First-principles data

Task: estimate the transition-state theory on HSE06-D3(BJ)//r²SCAN+rVV10 result for the reaction B(C2H5)3(g) + H* → B(C2H5)2* + C2H6(g) (exchange with a surface group; the molecule's C atom bonds to the surface group's H atom, and the rest of the molecule stays on the surface) at a surface N adatom on H-covered 2×2 GaN(0001) with adsorbed N adatoms (1.05 nm² cell) (remark: not checked against measurements; a higher saddle may lie on the way).
Answer: common logarithm of the rate constant in s⁻¹ for going from an intermediate over the barrier at 700 °C 5.0, common logarithm of the rate constant in s⁻¹ for going from an intermediate over the barrier at 900 °C 6.3 and common logarithm of the rate constant in s⁻¹ for going from an intermediate over the barrier at 1100 °C 7.3

Q: What does r²SCAN + Landauer transport give for the Σ51 (117)[1-10] symmetric tilt grain boundary in CsCl-type IrAl (remark: this method missed its lab check on pure metals' clean boundaries; may not be converged)?
A: The AR is 5.48 fΩ m², the average electron reflection coefficient is 63.6 % and the specific Landauer conductance (per unit area) is 0.1162 ×10¹⁵ S/m².